crystal & symmetry & system & method & remark & result \\
\hline
rhombohedral Ca$_{3}$O$_{8}$PSb & R3m, No. 160 & same cell size and shape as Ca$_{3}$AsPO$_{8}$ & LAK & - & calculated band gap 4.43 eV \\
monoclinic caesium hydrogen sulfate & - & uniaxial [100] strain of -0.8% & DFT (PBEsol) & - & energy relative to the unstrained cell 0.095 meV/atom; uniaxial stress, positive in tension -0.161 GPa \\
monoclinic N$_{2}$OTiZr & Cm, No. 8 & at p = 10 GPa & DFT (PBE) & - & mean electron mass 1.14 m_e \\
AuBiO2 & P4mm & - & SevenNet-l3i5 (machine-learned potential) & doubtful: it relaxed to a cell whose proportions differ from the given one's by over 8% & lowest optical phonon at the zone centre (negative if imaginary) 46.17 cm⁻¹ \\
LiAgTaNbO6 & R3 & - & MACE-MPA-0 (machine-learned potential) & - & bulk modulus 102 GPa \\
hexagonal HfScSi & P6$_{3}$/mmc, No. 194 & - & WC & - & calculated band gap 0.00 eV \\
cubic AgBr$_{4}$Cu$_{3}$ & P$\bar{4}$3m, No. 215 & - & PBE+D3(BJ) & - & calculated band gap 0.44 eV \\
Mo2Te3S & - & sheet & HSE06@PBE & doubtful & electron affinity 3.20 eV \\